Within HSE, PdPt2Ir (space group P4/mmm) is found to have a θD from elastic constants of 281.7 K.

Au2Rb6IBr3 (space group C2) was studied in GGA-PBEsol, where its θD from elastic constants equals 113.5 K.

Within GGA-PBEsol, VW3C4 (space group Pmm2) is found to have a θD from elastic constants of 648.7 K.

SnNa2MgSSe3 (space group Cm) was studied in GGA-PBEsol, where its θD from elastic constants equals 143.5 K.

Within LDA, Si3GeSn2 (space group I-4m2) is found to have a θD from elastic constants of 358.7 K.

InGaAl4N6 (space group Cm) was studied in PET-OMat-S (machine-learned potential), where its θD from elastic constants equals 695.9 K.

Within MACE-MPA-0 (machine-learned potential), In4NP2As (space group Cm) is found to have a θD from elastic constants of 259.0 K.

Pd2VLi (space group P4/mmm) was studied in GGA-PBEsol, where its θD from elastic constants equals 361.5 K.

AgAlSn (space group F-43m) was studied in GGA-PBEsol, where its θD from elastic constants equals 176.8 K.

Cd3MgS2Se2 (space group R3m) was studied in GGA-PBEsol, where its θD from elastic constants equals 212.0 K.

Sn2PbSiO8 (space group Cmmm) was studied in GGA-PBEsol, where its θD from elastic constants equals 519.9 K.

WAlLuO6 (space group P312) was studied in GGA-PBEsol, where its θD from elastic constants equals 486.4 K.

Bi4Mg5Ca (space group P-3m1) was studied in r²SCAN, where its θD from elastic constants equals 198.3 K.

Within GGA-PBEsol, AlInTiHf (space group P4mm) is found to have a θD from elastic constants of 343.8 K.

ZnCdYLa (space group P4mm) was studied in N12, where its θD from elastic constants equals 208.3 K.

InCsI2 (space group R-3m) was studied in LDA, where its θD from elastic constants equals 110.3 K.

AgPt2Ti (space group I4/mmm) was studied in HSE, where its θD from elastic constants equals 324.9 K.

Within GGA-PBEsol, Sc3LuB8 (space group P6/mmm) is found to have a θD from elastic constants of 910.2 K.

Within GGA-PBEsol, PtMnBr6 (space group R-3) (remark: not the ground state) is found to have a θD from elastic constants of 194.2 K.

SrLiSb (space group P4/nmm) was studied in HISS+SOC, where its θD from elastic constants equals 267.8 K.

Within PBEsol+D4, Li6OTe2 (space group P-3m1) is found to have a θD from elastic constants of 336.2 K.

Zn3CdS3Se (space group P3m1) was studied in GGA-PBEsol, where its θD from elastic constants equals 289.1 K.

GaPtSr (space group P-6m2) was studied in GGA-PBEsol, where its θD from elastic constants equals 171.9 K.

LuLaO3 (space group P-6m2) was studied in SOGGA, where its θD from elastic constants equals 315.1 K.